Simulation summary

With DFT (r2SCAN), we obtain for hexagonal Mn6Si2B in P-62m a dν/dP of the highest-wavenumber mode of 5.8 cm-1/GPa, a Grüneisen parameter of the highest-frequency mode of 1.34, a smallest Gruneisen parameter of phonon modes at 50 cm-1 and above of 0.86 and a B0 of 138 GPa.

Calculations on Cu3Ta7O19 in P63/m with r2SCAN + SOC (remark: The undoped crystal's own electrons and holes change the coefficient by 10 μV/K or more up to 10¹⁸ per cm³ at 900 K, and the second set's often at heavier doping and lower temperature too. Those values hang on the gap, and on giving electrons and holes the same relaxation time. r2SCAN usually makes a gap too narrow. In the DFT code and without spin-orbit coupling, HSE06 gives these bands a gap of 2.45 eV) yield a carrier concentration n = p in the undoped material at 900 K of 1.2e+17 cm^-3.